Simulation summary

compound & space group & case & theory & remark & result \\
\hline
half-Heusler VFeSb & - & - & PET-OMat-S (machine-learned potential) & - & cell volume per atom 16.2 A^3/atom \\
Pb2ZrTiO6 & Pm & P substituting for O (next to 1 Zr), 1 in 18 & PBE & - & unit-cell edge length a 4.006 Å; cell length b 7.906 Å; lattice parameter c 4.897 Å; ⟨dNN⟩ at the dopant site 2.648 Å; relative change in mean atomic volume 8.075 % \\
As3 Ga2 In1 & Imm2 & - & PBE & - & formation energy from the elements -0.30 eV/atom \\
In1 Li1 O1 & P4/mmm & (110) facet, 4.1 Å thick & WC & - & calculated bandgap 0.00 eV \\
ordered WS1.5Se0.5 & Pm & - & HSE06@PBE & - & calculated bandgap 1.32 eV \\
Bi2Sb2SeTe5 & Cm & sheet, 1 layer & PBE+D3(BJ) & doubtful & CBM depth below vacuum 4.32 eV \\
C1 Nb2 O2 Se1 & P21 & - & PBEsol & - & formation energy from the elements -1.15 eV/atom \\
Mo3 Na1 S3 & P63/m & (0001) facet, 11.1 Å thick & PBE & - & ⟨dNN⟩ 2.545 Å; vertical distance between the film's topmost and bottommost nuclei 8.889 Å; closest atom–atom distance 2.458 Å \\